A15 Mo3Ge, Y_Mo, substitution level 1/24
functional: HISS
average DOS within approximately ±0.4 eV of the Fermi level: 0.377 states/eV per atom

ZrTa2 (space group P63/mmc), Hf substituting for Ta (6-fold site), 1 in 24
functional: HISS
average DOS within approximately ±0.4 eV of the Fermi level: 1.396 states/eV per atom